First-principles data

| crystal | space group | method | remark | result |
|---|---|---|---|---|
| PbGaAlS4 | P4/nbm | B3LYP | - | theoretical band gap 2.98 eV |
| TcNiPdSe6 | P312 | rev-vdW-DF2 | doubtful: a missing or small moment may come from starting with too little spin, or none | net moment 0.00 μB per atom |
| hexagonal GaTa2ZrC2 | P63mc | DFT (r2SCAN) | - | density of states within about 0.4 eV of the Fermi level 0.295 states/eV per atom |
| tetragonal PdTi2Zr | P4/mmm | PET-OMAD-S (machine-learned potential) | - | energy of formation -0.30 eV per atom |